Within r2SCAN, Sc3Cu4Sn2 (P-62m) is found to have a calculated band gap with spin-orbit coupling of 0.00 eV.